Simulation summary

## elemental tantalum (Im$\bar{3}$m, #229), (123)[11$\bar{1}$] shear loading, all other σ$_{ij}$ = 0
r2SCAN meta-GGA results
d(Ta–Ta) (most elongated Ta–Ta bond, shear strain γ = 10.5%): 3.427 angstrom
d(Ta–Ta) (most elongated Ta–Ta bond, shear strain γ = 11.4%): 3.437 angstrom
d(Ta–Ta) (most elongated Ta–Ta bond, shear strain γ = 12.2%): 3.449 angstrom
d(Ta–Ta) (most elongated Ta–Ta bond, shear strain γ = 14%): 3.474 angstrom
d(Ta–Ta) (most elongated Ta–Ta bond, shear strain γ = 17.5%): 3.528 angstrom
d(Ta–Ta) (most elongated Ta–Ta bond, shear strain γ = 21%): 3.584 angstrom